Calculated properties

At the PBE level, monoclinic PbSnPd4Ge2 (Pm, #6) (1 + 1 superlattice) shows a DOS near EF (about ±0.4 eV) of 0.300 states/eV per atom.
According to r2SCAN, monoclinic Zn2SeS (Cm, #8) has a unit-cell parameter a of 14.48 angstrom, a cell length b of 3.904 angstrom, a lattice parameter c of 6.757 angstrom, a D_calc of 4.753 g/cc, an avg. NN distance rNN of 2.367 angstrom and an angle β between the conventional lattice vectors a and c of 117.8 degrees.